First-principles data

HSE06 ΔSCF on r2SCAN geometries run on InGaZnO4 (amorphous, quench rate = 270 K/ps), In atom (with a share of the trapped electrons; neighbours O at 2.12, 2.19, 2.27, 2.34 and 2.37 Å; nearest metal Ga at 2.76 Å; 2.04 Å from the defect) at an O vacancy (charge 0; the missing O was bonded to 2 In and 1 Ga; nearest metals Ga at 1.1 Å, In at 2.0 Å, In at 3.0 Å, Zn at 3.2 Å and In at 3.6 Å) (remark: not checked against measurements; a learned potential made the glass; includes a lasting rearrangement of the glass) finished: ΔE_B(In 3d) with respect to the pristine-film In average = -0.29 eV
LAK ΔSCF on r2SCAN geometries run on amorphous In2O3, In atom (with a share of the trapped electrons; neighbours O at 2.24, 2.24, 2.26, 2.32 and 2.41 Å; nearest metal In at 3.04 Å; 1.75 Å from the defect) at an O vacancy (charge 0; the missing O was bonded to 3 In; nearest metals In at 1.5 Å, In at 1.8 Å, In at 3.0 Å, In at 3.6 Å and In at 3.7 Å) (remark: not checked against measurements; a learned potential made the glass) finished: ΔE_B(In 3d) with respect to the pristine-film In average = -0.09 eV
r2SCAN ΔSCF run on In-Ga-Zn oxide (amorphous, 2:1:1 metal atomic ratio), In atom (neighbours O at 2.09, 2.10, 2.16, 2.18 and 2.25 Å; nearest metal In at 3.09 Å; 2.19 Å from the defect) at an O vacancy (charge +2; the missing O was bonded to 2 In and 1 Ga; nearest metals In at 2.2 Å, Ga at 2.9 Å, Zn at 3.2 Å, In at 3.4 Å and Ga at 3.8 Å) (remark: not checked against measurements; a learned potential made the glass; without the cell's charged background, about 0.2 eV higher per unit of positive charge) finished: ΔE_B(In 3d) with respect to the pristine-film In average = 0.46 eV